Mg3SnSe2Te2 (R3m, #160) ((11-20) in-plane biaxial strain of +2.4%) was studied in DFT (PBEsol), where its electron band mass equals 0.24 m0.
Within DFT (r2SCAN), fcc argon (Fm-3m, #225) is found to have an electron band mass of 0.60 m0. When Ar (Fm-3m) is measured, the electron mass is 0.45 m_e (solid, from Wannier series of methyl iodide impurity, impurity absorption spectra).